Formula & Space group & Case & Functional & Remark & Result \\
\hline
MgTiAu$_{4}$ & Cmmm & - & r2SCAN meta-GGA & - & density of states within about 0.2 eV of the Fermi level 0.350 states/eV per atom \\
V$_{3}$MoN$_{4}$ & P$\bar{6}$m2 & - & r2SCAN meta-GGA & - & density of states within about 0.2 eV of the Fermi level 0.310 states/eV per atom \\
LaYAl2 & P4/mmm & - & GGA-PBEsol & - & resistivity times mean free path, ρλ (in the basal plane) 21.47 10⁻¹⁶ Ω m²; resistivity times mean free path, ρλ (along c) 27.26 10⁻¹⁶ Ω m²; Poisson's ratio (Hill average) 0.257 \\
TiTaVRh & F$\bar{4}$3m & - & HSE06 hybrid DFT & - & density of states within about 0.2 eV of the Fermi level 0.937 states/eV per atom; mean Fermi velocity 3.013 10⁵ m/s \\
GaB$_{2}$P$_{3}$ & P3m1 & - & GGA-PBEsol & - & elastic constant C44 78.93 GPa; Poisson's ratio (Hill average) 0.213; Vickers hardness (empirical estimate) 13.28 GPa; longitudinal speed of sound in a polycrystal 8.175 km/s; transverse speed of sound in a polycrystal 4.937 km/s; elastic Debye temperature 672.1 K \\
PtZnIn$_{2}$ & P6$_{3}$/mmc & - & r2SCAN meta-GGA & - & energy of formation -0.29 eV per atom \\
ScIrRhSi₂ & I4̄m2, tetragonal & - & rSCAN & - & density of states within about 0.2 eV of the Fermi level 0.369 states/eV per atom \\
KGeP & P3m1 & - & GW (G0W0@HSE06) & - & computed smallest direct gap 1.797 eV \\
BaCo$_{2}$F$_{6}$ & P$\bar{3}$1m & uniaxial strain ∥ [11$\bar{2}$0]: +0.8% & MACE-MPA-0 (machine-learned potential) & - & lowest optical phonon at the zone centre (negative if imaginary) 81.98 cm⁻¹ \\
ZrFeRhGa & F$\bar{4}$3m & at p = 6 GPa & r2SCAN meta-GGA & - & lattice constant a 6.092 Å; density 9.391 g/cm³; mean distance to the nearest neighbour 2.638 Å; shortest distance from Fe to its first shell of neighbours 2.638 Å; longest distance from Fe to its first shell of neighbours 2.638 Å; change in volume -2.879 % \\
rocksalt ScS & Fm$\bar{3}$m & uniaxial strain ∥ [001]: -0.75% & HSE06 hybrid DFT & - & lowest optical phonon at the zone centre (negative if imaginary) 325.6 cm⁻¹ \\
SnGe & P$\bar{6}$m2 & uniaxially strained by +1.5% along [0001], zero transverse strain & GFN1-xTB (tight binding) & - & energy relative to the unstrained cell 2.402 meV/atom; uniaxial stress, positive in tension 1.747 GPa \\
CsSbS$_{2}$ & R$\bar{3}$m & - & MACE-MPA-0 (machine-learned potential) & - & shear modulus (Hill average) 18.27 GPa; Young's modulus (Hill average) 47.42 GPa; elastic constant C11 62.75 GPa; elastic constant C12 23.24 GPa; elastic constant C13 26.70 GPa; elastic constant C33 74.04 GPa \\
Mg2AuCu & P4/mmm & on the lattice of Mg2AuAg & optB88-vdW & - & density of states within about 0.2 eV of the Fermi level 0.308 states/eV per atom; mean Fermi velocity 11.15 10⁵ m/s \\
CaAg$_{3}$Ga$_{2}$ & Cmmm & +1% (001) biaxial strain & HSE06 hybrid DFT & - & lowest optical phonon at the zone centre (negative if imaginary) 50.14 cm⁻¹ \\
RbKHgTe & F$\bar{4}$3m & - & PET-OMat-S (machine-learned potential) & - & lowest optical phonon at the zone centre (negative if imaginary) 33.47 cm⁻¹ \\
SnSiC & P$\bar{3}$m1 & uniaxial strain ∥ [1$\bar{1}$00]: -3% & GGA-PBEsol & without LO-TO splitting & top optical phonon 833 cm⁻¹ \\
Ag2ZnSn & Cmmm & - & PBEsol+SOC & doubtful & mean Fermi velocity 9.766 10⁵ m/s \\
NaCaScF$_{6}$ & P3 & - & r2SCAN meta-GGA & doubtful & mean electron mass 5.34 electron masses \\
Nb$_{2}$Pd & Fmmm & +1% biaxial strain parallel to (100), zero out-of-plane strain & GGA-PBEsol & without LO-TO splitting & top optical phonon 221 cm⁻¹ \\
Sn2HgO2Cl2 & C2/m & - & r2SCAN meta-GGA & - & mean electronic relative permittivity 4.755; long-wavelength refractive index (mean over directions) 2.181 \\
Mg$_{2}$SnGeO$_{6}$ & C2/m & - & r2SCAN meta-GGA & doubtful & hole mass (harmonic mean over directions) 1.968 m_e \\
AlGaPSb & Cc & - & DFT-LDA & doubtful: it includes the strain energy of another functional's geometry & energy of mixing from Al2PSb and Ga2PSb in the I-42d structure 3.986 meV/atom \\
Nb$_{3}$MoS$_{8}$ & R3m & +1.5% (0001) biaxial strain & r2SCAN+D3(BJ) & - & volume 19.4 Å³ per atom \\